monoclinic Cd2 Hg4 S5 Se1 [Cm] by r2SCAN+D4 -> electron effective mass 0.05 electron masses
monoclinic ordered NbAs0.5P0.5 [Pc] by PBEsol -> lowest optical phonon at the zone centre (negative if imaginary) 139.0 cm⁻¹
In3Al3As4Sb2 [Cm] by r2SCAN -> hole mass (harmonic mean over directions) 0.180 m_e
rhombohedral Rb1 Sc1 Te2 [R-3m] by PET-OMat-S (machine-learned potential) -> bulk modulus 29 GPa
tetragonal Al1 In2 Sc3 [P4/mmm] by r2SCAN -> lattice constant a 3.161 Å, lattice constant c 12.77 Å, density 5.097 g/cm³, mean distance to the nearest neighbour 3.051 Å, mean distance from Al to its 12 nearest neighbours 3.037 Å
Heusler MnFe2Si, -0.75% [001] uniaxial strain by r2SCAN -> density of states within about 0.2 eV of the Fermi level 0.788 states/eV per atom, mean Fermi velocity 1.641 10⁵ m/s, spin polarisation near the Fermi level 99.08 %, largest spin moment on one atom 2.826 μB, energy relative to the unstrained cell -1.472 meV/atom, uniaxial stress, positive in tension 2.126 GPa
Ag2GeTe3 [Imm2] by PBEsol -> elastic Debye temperature 160.9 K
tetragonal La1 Mg2 Zn2 [I4/mmm], -1% isotropic strain within the (110) plane by SevenNet-l3i5 (machine-learned potential) -> volume 22.7 Å³ per atom